Computed values

| formula | symmetry | system | functional | lowest zone-center optical phonon frequency (negative if imaginary) [cm-1] |
|---|---|---|---|---|
| Ge1 S1 Se1 | - | nanosheet, in-plane strain: +1%, biaxial | GGA-PBEsol | 133.5 |
| L10 FeNi | P4/mmm | -2% [110] uniaxial strain | PET-OMat-S (machine-learned potential) | 196.2 |
| BaMgSeTe | R3m | - | GGA-PBE | 69.75 |
| Cd1 Pb1 S2 | P4/mmm | external pressure of 2 GPa | LDA | 45.39 |